According to a mean-field microkinetic model on optB88-vdW//rev-vdW-DF2 (worse than guessing on published processes), thermal ALD of IrAl on Al/Ir-terminated IrAl(110) from Ir(Me-amd)(CO)2, then AlH(CH3)2 (doses: 10 Pa for 2 s then 100 Pa for 10 s, with 5 s purges, Me-amd: N,N'-dimethylacetamidinate) (remark: this model missed its lab check; growth from the precursor alone may be false; the precursor already loosens a ligand as it lands; the model has no sink for the precursor's carbon, so any that stays limits growth; no growth of IrAl, with solid C favoured; that may be false, as this functional puts deposition too far uphill; not yet steady) has a net Al GPC at 100 °C of 0.00 atoms/nm² and a net Ir GPC at 100 °C of 0.069 atoms/nm².
According to PBEsol on HSE06 geometries, iridium on the gallium site in IGZO (InGaZnO$_{4}$) in P2/m (Ga and Zn ordered in rows, charge +1, spin 1/2, about Cs symmetry, nucleus: Ga with 5 O at 1.89 to 2.23 Å, 3.16 Å from the atom with the most spin) has a ⁶⁹Ga quadrupole coupling constant of 9.93 MHz and a site spin magnetisation (Voronoi-cell integration) of -0.002 electrons.
At the LAK on r2SCAN geometries level, an O atom (bonded to 3 In; 2.35 Å from the defect) at interstitial H (charge -1; as a hydroxyl; nearest metals Zn at 2.3 Å, Zn at 2.5 Å, In at 2.7 Å, In at 2.9 Å and In at 2.9 Å) in amorphous In-Zn oxide (In:Zn = 2:1) (remark: such values missed their lab check; a learned potential made the glass; it may ionize in a larger cell; metals trap two of the electrons, and in HSE06 such forms are almost never as stable as charge +1; includes a lasting rearrangement of the glass) shows a ¹⁷O NMR quadrupolar coupling parameter C_Q of 2.94 MHz.
According to scalar-relativistic PBE0, the Sc–Ru pair (neutral atoms, isolated) (ΔE = E$_{pair}$ − ΣE_atom, lowest electronic state identified) (remark: not checked against measurements) has an E$_{int}$ at R = 0.6 Å of 906.8 eV, an E$_{int}$ at R = 0.7 Å of 524.6 eV, an E$_{int}$ at R = 0.8 Å of 298.0 eV, an E$_{int}$ at R = 0.9 Å of 172.1 eV, an E$_{int}$ at R = 1 Å of 101.0 eV and an E$_{int}$ at R = 1.1 Å of 59.15 eV.